the study of a defect (r2SCAN, against HSE06's band edges) gives As on Se's site in Cu3TaSe2S2 [Cmm2] a ΔHf of the defect at EF = E_VBM + Eg/2 in its most favorable growth limit of 0.74 eV.
DFT (r2SCAN) predicts that the (111) surface of strontium germanide (Sr2Ge) [Fm-3m, #225] has a surface energy σ of 0.44 J/m2.
r2SCAN+rVV10 predicts that KNa2In(PO4)2 [P-3] has a cell volume per atom of 12.8 A^3/atom.
DFT (r2SCAN) predicts that the (01-12) surface of MoTeO6 [R-3, #148] (on: cation) has a ΔE_ads(H2O) at a metal/metalloid cation site of -1.03 eV, a ΔE_ads(NH3) at a metal/metalloid cation site of -1.53 eV and an E_ads(H2O) − E_ads(NH3) on a metal or metalloid ion of 0.50 eV.
DFT (r2SCAN) gives the (112) surface of lanthanum iridium germanide (LaIr2Ge2) [P4/nmm, #129] a surface energy σ of 1.33 J/m2.
DFT (r2SCAN) predicts that NaTi2O2N [P-3m1, #164] has a magnetic moment of 0.00 μB per atom.
DFT (r2SCAN) gives lithium magnesium rhodium fluoride (LiMgRhF6) [P4_2nm, #102] a density ρ of 4.19 g/cc and a cohesive energy (E_coh) of 4.37 eV atom⁻¹.
the study of adsorption in HSE06+D4 (starting from r2SCAN's structures) gives the (001) surface of Hf2NiGe2PS [P4/nmm, #129] an adsorption energy of hydrogen from HSE06 with the D4 dispersion correction of 0.85 eV, a ΔE_ads(CO) at the HSE06-D4 level of -0.64 eV and a ΔΔE_ads(H − CO) with the D4-corrected HSE06 hybrid functional of 1.49 eV.
r2SCAN+rVV10 gives Rb2GeCl4 [Pnma, #62] a cell volume per atom of 30.1 A^3/atom.
r2SCAN+rVV10 predicts that lithium magnesium zinc phosphide (Li2MgZnP2) [I-42d, #122] has a magnetic moment of 0.00 μB per atom.
DFT (r2SCAN) gives orthorhombic CuGeO3 [Pmma, #51] a maximum local magnetic moment of 0.69 Bohr magnetons, a μ_0M_s of 0.00 T and an energetic preference for ferromagnetism over the lowest-lying alternative ordering of -26 meV per magnetic atom.
r2SCAN+U gives zinc vanadium oxide (Zn3V5O15) [P-1, #2] a shear modulus of 35 GPa and an elastic modulus (E) of 94 GPa.
DFT (PBEsol) gives Zr4PbB2N2 [P-6m2] a magnetic moment of 0.00 μB per atom.
optB86b-vdW predicts that Sr3As2S6 [R3c, #161] has a magnetic moment of 0.00 μB per atom.
r2SCAN+rVV10 gives SrMg4Te5 [P213] a heat of formation of -1.16 eV atom⁻¹.
r2SCAN+rVV10 gives the (001) surface of AgInS2 [P-4m2] an ionization potential (IP) of 5.47 eV.
r2SCAN+rVV10 predicts that sodium titanium antimonide (NaTi3Sb5) [P6/mmm, #191] has a heat of formation of -0.37 eV atom⁻¹.
Experimentally, As4O6 (Fd-3m) has a density of 3.87 g/cm³ (arsenolite, 298 K, X-ray density) and a cohesive energy of 4.1007 eV per atom (arsenolite, 0 K). r2SCAN+rVV10 predicts that cubic As4O6 has a density ρ of 4.04 g/cc, an E_compound − E_competing phases of 8 meV atom⁻¹ and a cohesive energy (E_coh) of 4.20 eV atom⁻¹.
DFT (r2SCAN) predicts that V_O[0] in ScAlB2O6 [C2/c, #15] (O-rich) has a defect formation enthalpy ΔHf of 6.62 eV.
r2SCAN, with faces that a learned potential relaxed and DFT didn't predicts that barium bismuth oxide (BaBiO3) [R3, #146] has an E_form of a 5 nm particle from MLFF-relaxed slabs not re-relaxed in DFT of -1.804 eV atom⁻¹.
r2SCAN+rVV10 gives TiTa2S9 [P21/m] an energy cost of exfoliation per unit area (ΔE_exf) of 26.3 meV/Å².
r2SCAN+rVV10 predicts that the (010) surface of palladium vanadium telluride (PdVTe2) [Pmna, #53] has a WF of 4.88 eV.
DFT (r2SCAN) predicts that cesium rhodium selenide (Cs2Rh3Se4) [Fmmm, #69] (remark: the magnetic order is undecided) has a maximum local magnetic moment of 0.74 Bohr magnetons, a μ_0M_s of 0.00 T and an energetic preference for ferromagnetism over the lowest-lying alternative ordering of 0.0 meV per magnetic atom.
DFT (r2SCAN) gives RbHf12B27 [P6/mmm] a cell volume per atom of 10.6 A^3/atom.
DFT (r2SCAN) gives intermetallic Ta4PtZn2 [I4/mmm, #139] a density ρ of 15.09 g/cc, an E_compound − E_competing phases of 260 meV atom⁻¹, a cohesive energy (E_coh) of 5.85 eV atom⁻¹ and an electronic density of states at the Fermi level N(EF) of 0.71 per eV per atom.
r2SCAN+rVV10 gives Na7TlCl8 [P4/mmm] a density ρ of 2.85 g/cc, an E_compound − E_competing phases of 49 meV atom⁻¹ and a cohesive energy (E_coh) of 3.28 eV atom⁻¹.
DFT (r2SCAN) gives interstitial He in YNi6Ga4 [P-6m2] a change in total magnetic moment of the cell on adding one He atom of 0.00 Bohr magnetons.
r2SCAN+rVV10 gives WSi2P4 [P6_3/mmc, #194] a heat of formation of -0.30 eV atom⁻¹.
hybrid DFT (HSE06) predicts that CaLa2SiO6 [Cmc2_1, #36] has a cell volume per atom of 15.2 A^3/atom.
DFT (PBEsol) predicts that the (10-10) surface of magnesium molybdenum nitride (MgMo3N4) [P6_3mc, #186] has a surface energy σ of 2.17 J/m2.
DFT (r2SCAN) predicts that tungsten germanide (W3Ge) [P4/mmm, #123] has a cell volume per atom of 15.5 A^3/atom.
DFT (r2SCAN) predicts that indium hafnium nitride (In3Hf6N4) [P-6m2, #187] has an elastic modulus (E) of 229 GPa.